{"formula": "a-InGaZnO4 model prepared by cooling at 3 K/ps", "case": "O atom (bonded to 2 In, 1 Ga and 1 Zn at 1.88 to 2.26 Å), pristine, quenched model 7", "xc": "DFT-r2SCAN", "remark": "such values missed their lab check; a learned potential made the glass", "electric quadrupole coupling constant C_Q of the O-17 nucleus [MHz]": -2.41, "EFG asymmetry parameter η": 0.24}